First-principles data

[derived from perturbation theory for the dielectric response (r²SCAN)] Ag2PbSnTe3 [No. 62]: ⟨Z*⟩(Pb) = 5.22 e, refractive index for light polarised along the slowest principal axis = 5.05